DFT results

At the PBEsol ΔSCF on r2SCAN+rVV10 geometries level, a surface Ru atom (bonded to 9 Ru, and to O and C of the adsorbate; 1.2 Å below the adsorbate-free surface's top heavy atom; one of 2 alike) beside the adsorbed product of the step Ru(dmbd)(CO)3 → Ru(dmbd)(CO)2* + CO* (dmbd = 2,3-dimethylbutadiene) on Ru(0001) surface with a 1/4 ML p(2×2) oxygen adlayer in hcp hollow sites (adsorbed at a surface density of 0.99 × 10¹⁴ per cm²) (remark: its lab check passed, but had no case like this; the product may have lower forms) shows a Ru 3d5/2 BE (vs. E$_{F}$, one-point calibration to experiment) of 279.81 eV and a Ru 3d5/2 core-level shift with respect to the substrate line of -0.18 eV.